| crystal | system | theory | remark | QCC C_Q for Zn-67 [MHz] |
|---|---|---|---|---|
| non-crystalline In–Ga–Zn oxide with [In]:[Ga]:[Zn] = 3:1:2 | Zn atom (bonded to 6 O at 1.98 to 2.34 Å), non-defective cell, melt-quench realization 5 | HSE06 on r2SCAN geometries | such values missed their lab check; a learned potential made the glass | 14.8 |